First-principles data

r²SCAN+rVV10 gives the (110) surface of InSn3Te4 (space group P4/mmm) a WF of 4.30 eV.
r²SCAN+rVV10 gives the (0 0 1) face of Zr$_{24}$P$_{8}$H (space group P2) a WF of 3.41 eV.
r2SCAN predicts that the (2 0 1) face of V$_{4}$C$_{3}$ (space group Cmmm) has a WF of 4.25 eV.
r2SCAN gives the (1 0 -1) face of Fe$_{3}$Al$_{3}$Ge$_{2}$ (space group P-1) a WF of 4.24 eV.
r2SCAN gives the (100) surface of Hf4NiIr (space group I422) a WF of 3.80 eV.
r2SCAN gives the (1 0 3) face of Hf$_{2}$Zn (space group I4/mmm) a WF of 4.36 eV.
RPBE predicts that the (1 1 1) face of IrIn$_{3}$ (space group P4$_{2}$/mnm) has a WF of 3.84 eV.
r2SCAN predicts that the (113) surface of Cu13Si2 (space group P-1) has a WF of 4.88 eV.
r2SCAN gives the (1 1 2) face of HfZn$_{2}$Ge (space group P4/mmm) a WF of 4.07 eV.
PBEsol gives the (01-12) face of Ba$_{2}$Ca$_{2}$Al$_{15}$ (space group R-3m) a WF of 3.36 eV.
r2SCAN gives the (10-12) surface of BaPt (space group P63/mmc) a WF of 2.40 eV.
r2SCAN predicts that the (21-30) face of Ti$_{2}$Mn$_{3}$Ge (space group P6$_{3}$/mmc) has a WF of 3.87 eV.
r2SCAN gives the (0 0 1) face of CrGeO$_{2}$ (space group R-3m) a WF of 4.53 eV.
r2SCAN predicts that the (1 0 0) face of Dy$_{2}$Au$_{3}$Ga$_{5}$ (space group Cmc2$_{1}$) has a WF of 4.26 eV.
r2SCAN gives the (11-20) face of PtCu$_{6}$ (space group R-3m) a WF of 4.87 eV.
r2SCAN predicts that the (3 1 0) face of Ti$_{5}$O (space group C2/c) has a WF of 3.34 eV.
r2SCAN gives the (1 0 1) face of ZrCoGe (space group Pnma) a WF of 3.54 eV.
r²SCAN+D4 predicts that the (1 0 2) face of Ho$_{3}$AlC$_{3}$ (space group Pmma) has a WF of 2.77 eV.
r2SCAN gives the (11-28) face of TbZnGe (space group P6$_{3}$/mmc) a WF of 3.87 eV.
r2SCAN gives the (2 0 1) face of V$_{2}$FeGe (space group P4$_{2}$/mmc) a WF of 4.36 eV.
r2SCAN predicts that the (0001) face of Zr$_{5}$Sn$_{3}$Se (space group P6$_{3}$/mcm) has a WF of 3.49 eV.
r2SCAN gives the (1 2 0) face of Ta$_{2}$Ni$_{5}$ (space group Ibam) (without spin polarization) a WF of 4.66 eV.
r2SCAN gives the (100) surface of Tl5Pb (space group Cmmm) a WF of 3.65 eV.
r2SCAN predicts that the (1 1 0) face of NdNiGe$_{2}$ (space group Cmcm) (without spin polarization) has a WF of 3.16 eV.